First-principles data

Formula; Symmetry; Functional; Remark; Result
hexagonal ZnO(10-10) on cubic LiCl(100); -; r2SCAN+rVV10; -; "work of separation 0.625 J/m²; shortest distance across 1.90 Å; interface dipole 0.0733 eV"
cubic LaPb3(110)/cubic antiperovskite Ca3PN(110) contact; -; r2SCAN+rVV10 with HSE06 band edges; this method failed a lab check: a barrier's change between two metals on one substrate; "electron barrier 1.08 eV; hole barrier 0.533 eV"
cubic CdTe(111)B/orthorhombic BaSiO3(001); -; r2SCAN+rVV10 with HSE06 band edges; -; "valence offset (film less substrate) 2.26 eV; conduction offset (film less substrate) -2.91 eV"
rhombohedral NaLuS2(10-14)/cubic GaAs(110); -; r2SCAN+rVV10 with HSE06 band edges; -; "valence offset (film less substrate) -1.43 eV; conduction offset (film less substrate) 0.511 eV"
cubic LaRh2(110) on CrB-type TaB(111), lattice match 2; -; r2SCAN+rVV10; -; "work of separation 3.92 J/m²; shortest distance across 2.11 Å; contact potential -0.520 eV"
L12 ScRh3(110) on rhombohedral Sb(0001); -; r2SCAN+rVV10; -; "work of separation 2.78 J/m²; shortest distance across 2.53 Å; contact potential 0.180 eV"
fcc Al(100) on hexagonal PtSb(10-10); -; r2SCAN+rVV10; -; "work of separation 1.85 J/m²; shortest distance across 2.45 Å; contact potential -0.312 eV"
Pnma PtSi(011) on Cmce Ba2PdF6(111); -; r2SCAN+rVV10 with HSE06 band edges; this method failed a lab check: a barrier's change between two metals on one substrate; "electron barrier 1.31 eV; hole barrier 2.71 eV"
P21/c La2Si2O7(001) on P63mc BeO(10-10); -; r2SCAN+rVV10 with HSE06 band edges; -; "valence offset (film less substrate) -0.0681 eV; conduction offset (film less substrate) -2.71 eV"
Rh/AlAs(110); -; r2SCAN with HSE06 band edges; "this method failed a lab check: a barrier's change between two contacts on one III–V crystal; this method failed a lab check: a barrier's change between two nitrides or other such compounds on Si or Ge"; "electron barrier 0.922 eV; hole barrier 1.07 eV"
Zr-Mn-Cu compound Zr4MnCu; #124; DFT (r2SCAN); -; "work of adhesion to MgO(001) by r2SCAN 1.13 J/m²; wetting ratio with MgO(001) by r2SCAN 0.32"
Hf(10-10)/GaSe monolayer; -; r2SCAN+rVV10; the sheet didn't stay whole; "unrelaxed work of separation 4.18 J/m²; spacing 1.86 Å; work function of the contact 3.98 eV; change of vacuum level on adding the sheet 0.968 eV"
P-3m1 CaZn2As2(10-11) on Pnnm FeAs2(001); -; r2SCAN+rVV10; -; "work of separation 1.12 J/m²; shortest distance across 2.42 Å; interface dipole -1.01 eV"
titanium tungsten silicide (Ti2WSi6); #21; DFT (r2SCAN); -; formation energy -0.46 eV per atom
Ta0.8Al0.2O2.3 on a 4H-SiC substrate; -; r2SCAN with hybrid band edges; a learned potential made the glass; hole barrier 2.28 eV
cubic TiN(100) on rhombohedral CaPtF6(01-12); -; r2SCAN+rVV10; -; "shortest distance across 1.85 Å; interface dipole -3.59 eV"